Computed values

NaZn2AlSe4 (space group #40) / PBEsol / total-energy difference E − E(ordered I-42m) 55.77 meV atom⁻¹
Ir3Pt2Al5 (space group #123), -2% equibiaxial strain in (001) / SCAN / calculated E_gap 0.00 eV
BaLiBi (space group #194) / HSE06 / calculated smallest valence-to-conduction band gap at the same k-point 1.157 eV / m_h* (harmonic average over directions) 0.182 mₑ
CdZn7O8 (space group #156), +2% equibiaxial strain in (11-20) / HSE06 / lattice parameter along the a axis 3.324 Å / lattice parameter c 21.83 Å / volumetric mass density 5.667 g/cm³ / average nearest-neighbour interatomic distance 2.008 Å / smallest first-neighbour distance of zinc 1.987 Å / largest Zn–ligand distance in the first coordination shell 2.016 Å